Task: estimate the r2SCAN result for Os substituting for Ru in Ca2Ru2O7 (Fd-3m) (1 in 8).
Answer: spin polarisation near the Fermi level -13.27 %

Q: What does r2SCAN+rVV10 give for CaMnSb<sub>2</sub> (P4/nmm) (remark: not the ground state)?
A: The spin polarisation near the Fermi level is -21.02 % and the largest spin moment on one atom is 4.349 μB.

Task: estimate the mBEEF result for CrAg<sub>8</sub> (I4/mmm) (remark: doubtful).
Answer: spin polarisation near the Fermi level -12.18 %

Task: estimate the rVV10 result for neutral V<sub>Pd</sub> in UPdSb<sub>2</sub> (P4/nmm) (32-atom cell).
Answer: spin polarisation near the Fermi level -1.13 %, net spin moment of the cell 0.201 μB and largest spin moment on one atom 1.879 μB

Task: estimate the LDA result for Ni<sub>2</sub>Cu<sub>4</sub>Al (R3m) (remark: doubtful).
Answer: spin polarisation near the Fermi level -16.19 %

Q: What does PBEsol give for vanadium at the molybdenum position in majindeite (Mg<sub>2</sub>Mo<sub>3</sub>O<sub>8</sub>) (1 in 6)?
A: The spin polarisation near the Fermi level is -5.50 %, the net spin moment of the cell is 0.955 μB and the largest spin moment on one atom is 0.431 μB.

Q: What does r2SCAN give for neutral V<sub>Al</sub> (next to 8 Co) in Co<sub>3</sub>NiAl<sub>4</sub> (P4/mmm) (32-atom cell)?
A: The spin polarisation near the Fermi level is 18.34 %.

Task: estimate the PBEsol result for a (1 0 0)-oriented YMnNiGe<sub>2</sub> surface (I-4m2) (6.0 Å film) (remark: doubtful).
Answer: spin polarisation near the Fermi level -13.33 %

Q: What does r2SCAN give for CrSnO2 (P63/mmc)?
A: The spin polarisation near the Fermi level is 9.14 % and the largest spin moment on one atom is 2.629 μB.

Task: estimate the PBEsol result for a (0 1 0)-oriented Co<sub>4</sub>PdNi<sub>3</sub> surface (C2/m) (3.8 Å film) (remark: doubtful).
Answer: spin polarisation near the Fermi level -67.49 %

Q: What does r2SCAN give for Mo<sub>Ag</sub> in hcp Ag (P6<sub>3</sub>/mmc) (1 in 36)?
A: The spin polarisation near the Fermi level is 1.34 %.

Q: What does r2SCAN give for neutral Ti<sub>Mg</sub> (site 2 of 2) in Mg<sub>7</sub>TiH<sub>16</sub> (Fm-3m) (24-atom cell) (remark: doubtful)?
A: The spin polarisation near the Fermi level is -26.73 %.

Task: estimate the HSE06+D3(BJ) result for VSe<sub>5</sub> (Cmcm).
Answer: spin polarisation near the Fermi level 34.34 % and largest spin moment on one atom 1.386 μB

Task: estimate the optB88-vdW result for the (11-20) surface of Pt2NiCu5 (R3m) (6.6 Å film) (remark: doubtful).
Answer: spin polarisation near the Fermi level -33.17 %

Task: estimate the HSE12 result for a (1 1 0)-oriented Pt<sub>3</sub>Ni surface (Pmmm) (4.4 Å film) (remark: doubtful).
Answer: spin polarisation near the Fermi level -26.63 %

Task: estimate the PBEsol result for UOs<sub>3</sub>B<sub>2</sub> (P6/mmm).
Answer: spin polarisation near the Fermi level 22.86 % and largest spin moment on one atom 1.133 μB